We ran r2SCAN-D4//rev-vdW-DF2 on the sublimation Zn4(OtBu)4(Et)4(s) → Zn4(OtBu)4(Et)4(g) (molecular solid with P-1 symmetry, 2-formula-unit primitive cell, idealized ordered version of a disordered crystal) (remark: the same calculation in rev-vdW-DF2 missed its lab check on differences between like compounds) and found that its energy of sublimation in the static-lattice approximation is 124.3 kJ mol⁻¹, its ΔH_subl at 298 K (est., static energy less 2RT) is 119.4 kJ mol⁻¹ and its static sublimation energy (D4 dispersion term only) is 94.5 kJ mol⁻¹.
We ran r2SCAN with spin–orbit coupling + Boltzmann transport with a constant relaxation time on tetragonal BaIrGe3 (I4mm, No. 107) (crystal structure from r2SCAN) (remark: the same calculation in r2SCAN missed its lab check on Hall coefficients for a constant mean free path; the mean Hall coefficient's sign depends on the scattering that is assumed) and found that its ordinary low-field Hall coefficient RH for B ∥ a at 295 K (negative for electrons) is 2.58 ×10⁻¹⁰ m³/C, its 295 K low-field ordinary Hall coefficient (B along c, electrons negative, holes positive) is 5.51 ×10⁻¹⁰ m³/C and its ordinary Hall coefficient R0 in the weak-field limit at 295 K, averaged over directions (negative for electron-like carriers) is 3.56 ×10⁻¹⁰ m³/C.
We ran LC-ωPBE-D3(BJ)/SMD//B3LYP-D4 with no outer waters on the aqueous equilibrium [Co(H2O)6]³⁺ + C3H3N2⁻ ⇌ [Co(C3H3N2)(H2O)5]²⁺ + H2O (ligand, in any protonation state: imidazole) (remark: the same calculation in ωB97M-V/SMD missed its lab check; the method's mean absolute error on like measurements is 8.8 log units; a ligand is largely a radical, so the oxidation state is only formal) and found that its log10 of the complex formation constant at 25 °C is 39.3.
When P21/c Hf0.5Zr0.5O2 co-doped with 6.25% Y and 6.25% Sc on the cation sublattice, charge-compensated by vacancies on 3.12% of O sites (fully relaxed, single Hf14Zr14Y2Sc2O62 SQS) is calculated with DFT-HSE06 (remark: not checked against measurements), the computed E_gap (counting any defect levels) is 5.3 eV.
We ran r2SCAN+rVV10 on atomic H adsorbed on AlN(10-10), with one OH on each top Al and one H on each top N (coverage 1.08 per nm²) (remark: the surface is metastable, as it has a lower form) and found that its Q_Bader(adsorbate), net is 0.00 e, its ΔE_vac on adsorption is 0.01 eV and its absolute Hirshfeld spin moment of the adsorbate is 0.83 Bohr magnetons.
When the gas-phase reaction VCp2 + NH3 → VCp(NH2) + CpH is calculated with ωB97M(2)//PBE0-D3(BJ) (remark: not checked against measurements), the ΔH(298 K) of reaction is 201.3 kJ mol⁻¹.
We ran RPBE on rescaled r2SCAN geometries on one chlorine atom introduced into the amorphous Ti35Si22N43 structure (in one cell, at the most stable site, with nearby atoms Si 2.29, Ti 2.65, Ti 2.82, Ti 2.87, Ti 3.01, Ti 3.35 Å away, without zero-point energy) (remark: not checked against measurements; a most stable site has a host atom moved to another place, and a lower one may have been missed; a learned potential made the glass) and found that its solution energy per atom at the most stable site relative to Cl2 gas is -0.17 eV.
When MoF6 adsorbed on fluorinated β-Ga2O3(010), with 2.9 terminal F and 8.7 bridging F per nm² (coverage 0.73 per nm², intact) is calculated with rev-vdW-DF2//r2SCAN+rVV10 (remark: not checked against measurements; the surface is metastable, as it has a lower form), the adsorption energy, defined as E(adsorbate/surface) − E(surface) − E(free adsorbate) is -0.55 eV.
When loss of a C atom from CCCC* to the Si-terminated TaSi2(10-12) surface, leaving CCC* + C* is calculated with optB88-vdW//rev-vdW-DF2 (remark: the same calculation in rev-vdW-DF2 missed its lab check; the surface itself rearranges), the activation energy from the adsorbed reactant is 1.61 eV.
We ran ωB97X-D3(BJ) on the gas-phase abstraction Ru(EtCp)(dmpd) + H → Ru(cyclo[C(CH2CH2)CHCHCHCH])(dmpd) + H2 (dmpd: 2,4-dimethylpentadienyl) and found that its Hirshfeld partial charge on the Ru atom of the first product is 0.38 e, its length of the new H-H bond in the second product is 0.76 angstrom and its Mayer bond order of the new H-H bond in the second product is 1.00.
When the 12 O atoms (those within 4 Å of the defect) at interstitial H (charge -1; as H on metal; nearest metals Zn at 1.7 Å, Zn at 1.7 Å, Zn at 1.8 Å, In at 2.9 Å and Zn at 3.3 Å) in In-Ga-Zn oxide (amorphous, 5:1:6 metal atomic ratio) is calculated with DFT-r2SCAN (remark: not checked against measurements; a learned potential made the glass; usually not the lowest form at this charge; includes a lasting rearrangement of the glass; without the cell's charged background, about 0.2 eV higher per unit of positive charge), the average initial-state O 1s core-level binding energy shift relative to the same atoms in the defect-free structure is -0.10 eV.
We ran transition-state theory on rev-vdW-DF2//r2SCAN+rVV10 on the reaction tBuCOOH → O2CtBu* + H* (by O-H scission; tBuCOOH = pivalic acid) on a-Al2O3 (7.2 OH/nm²) (surface cell area 1.11 nm², p = 10 Pa) (remark: this method missed its lab check on sticking probabilities; includes a surface proton's move; one patch of a glass that a learned potential made; the slab has a lower form; with estimated vibrations) and found that its log10 k_fwd (k_fwd in s⁻¹, adsorbed reactant) at 250 °C is 9.9.
When an O atom (bonded to 1 In and 2 Ga; 2.70 Å from the defect) at interstitial H (charge -1; as H on metal; nearest metals Ga at 1.8 Å, In at 1.9 Å, Ga at 2.7 Å, Zn at 3.0 Å and In at 3.1 Å) in InGaZnO4 in the amorphous phase is calculated with DFT-r2SCAN (remark: not checked against measurements; a learned potential made the glass; usually not the lowest form at this charge; without the cell's charged background, about 0.2 eV higher per unit of positive charge; with the core hole its sign may differ), the initial-state contribution to the O 1s binding energy shift from the average over O atoms in the defect-free film is -0.21 eV and the O 1s BE shift (initial state only, same atom, defective minus pristine) is -0.21 eV.
When MoF5(a) + H(a) → MoF4(a) + HF(a) on Mo3Si(110) (Si-terminated) is calculated with r2SCAN+rVV10//rev-vdW-DF2 (remark: the same calculation in rev-vdW-DF2 missed its lab check; a lower path, on which other bonds change too, may exist), the ETS − EIS, with the reactants adsorbed separately as the initial state is 1.27 eV.
We ran rev-vdW-DF2 on c-[C(C)CHCHCHCH]* + O* → c-[C(C)CCHCHCH]* + OH* on Rh(111) (remark: not checked against measurements) and found that its energy change of the surface reaction, each species adsorbed on its own is 0.89 eV.
We ran LAK ΔSCF on r2SCAN geometries on an O atom (neighbours Ga at 1.79 Å (which has 4 O), Zn at 1.92 Å (4 O), In at 2.13 Å (5 O); 2.84 Å from the defect) at an O vacancy holding one H (charge +1; as H on metal; the missing O was bonded to 2 In and 1 Ga; nearest metals In at 2.0 Å, In at 2.1 Å, Ga at 3.0 Å, In at 3.3 Å and Zn at 3.3 Å) in In-Ga-Zn oxide (amorphous, 1:2:1 metal atomic ratio) (remark: not checked against measurements; a learned potential made the glass; without the cell's charged background, about 0.2 eV higher per unit of positive charge) and found that its O 1s core-level shift (CLS) from the mean O binding energy in the pristine film is 0.31 eV.
We ran DFT-HSE06 on a vacant O site with 2 N occupying 2 adjacent O sites, near the amorphous HfO2/amorphous In2O3 interface (depth in a-In2O3 = 0.6 Å, relative to interface 1) (remark: one site in one model; the defect moves or rebonds away from this site) and found that its total spin moment in charge state +3 is 1 Bohr magnetons and its Hirshfeld spin population of the most spin-polarized atom, N, charge state +3 is 0.49 Bohr magnetons.
When the dication [SnF2(H2O)4]²⁺ in water (singlet state, octahedral geometry) is calculated with B3LYP-D4/C-PCM with no outer waters, the Sn–F bond distance is 1.942 angstrom, the shortest Sn–O(aqua) bond length is 2.128 angstrom and the longest Sn–O(aqua) distance is 2.133 angstrom.
When the Si-site vacancy at the Pd/Si-terminated surface of the Fe2P-type Pd2Si(11-21) slab (most stable rearrangement of the surface atoms found with 1×1 periodicity) is calculated with DFT-PBEsol (remark: not checked against measurements; may depend on the cell's size; the crystal distorts easily, so it may depend on the cell), the effective energy of formation at 300 °C with respect to the bulk stoichiometric crystal is 0.93 eV.
When the gas-phase reaction SeH(NHMe) → SeH2 + HN=CH2 is calculated with PBE0-D3(BJ) (remark: not checked against measurements), the ΔH(298 K) of reaction is 40.2 kJ mol⁻¹ and the ΔrS(298 K, 1 bar) is 148 J/(mol K).
When the Zn-on-Si substitutional defect at a C11b MoSi2 (112)/[1-10] symmetric tilt boundary (boundary loaded with 2.44 solute atoms per nm²) is calculated with r2SCAN + Landauer transport (remark: this method missed its lab check on pure metals' clean boundaries; may not be converged; sensitive to the cell, as the crystal has few channels), the solute contribution to the specific grain boundary resistance is 31.9 fΩ m², the specific resistance (resistance × area) is 46.8 fΩ m², the average probability of electron reflection is 85.9 % and the Landauer–Büttiker conductance per unit area is 0.01835 ×10¹⁵ S/m².
When an isolated pair of neutral Cr and In atoms (lowest electronic state found, relative to the separate atoms) is calculated with scalar-relativistic MP2 (remark: not checked against measurements), the potential energy of interaction with the atoms 2.6 Å apart is -0.714 eV.
When gaseous CoF (name: cobalt monofluoride) is calculated with CCSD(T)//ωB97X-D3(BJ) (remark: not checked against measurements), the anion vertical electron detachment energy (VEDE) is 1.73 eV.
We ran rev-vdW-DF2 on the bond scission of adsorbed CH3CH2O that gives CH3CHO* and H* on iridium (111) (remark: not checked against measurements) and found that its energy change of the surface reaction, each species adsorbed on its own is -0.36 eV.